First-principles data

1. TiRhCu2 (I4/mmm), (112) surface: r2SCAN+rVV10 surface formation energy 2.2 J m-2
2. Ba7SrTi8O24 (No. 107), (100) slab: r²SCAN surface formation energy 1.2 J m-2
3. TlTeF5 (No. 62), (100) slab: r2SCAN+rVV10 surface formation energy 0.2 J m-2
4. Mn2Ni (No. 62), (001) slab: r²SCAN surface formation energy 2.0 J m-2
5. ZrAs2 (No. 62), (101) slab: r²SCAN surface formation energy 1.1 J m-2
6. Pd5Sn2 (No. 72), (120) slab: r²SCAN surface formation energy 1.2 J m-2
7. Mg3Se2S (No. 9), (13-3) slab: r²SCAN surface formation energy 0.6 J m-2
8. stannite Cu2CdSnSe4 (No. 121), (001) slab: r2SCAN+rVV10 surface formation energy 0.4 J m-2
9. L12 YAl3, (221) slab: r²SCAN surface formation energy 1.1 J m-2
10. LiAgTiF6 (P-31c), (10-10) surface: r²SCAN surface formation energy 0.3 J m-2
11. Be8Sn7GeAs12P4 (No. 1), (001) slab: r²SCAN (remark: may be polar) surface formation energy 0.9 J m-2
12. TiTaN (No. 156), (01-13) slab: r2SCAN+rVV10 surface formation energy 3.3 J m-2
13. Hf5Sb3 (No. 193), (10-11) slab: r²SCAN surface formation energy 1.2 J m-2
14. Ag2CuSbO4 (No. 1), (001) slab: r²SCAN surface formation energy 0.5 J m-2
15. BiPtS (No. 198), (100) slab: r²SCAN surface formation energy 0.4 J m-2
16. BaTl8 (I4/mmm), (110) surface: r2SCAN+rVV10 (remark: perhaps lowered by a distortion) surface formation energy 0.5 J m-2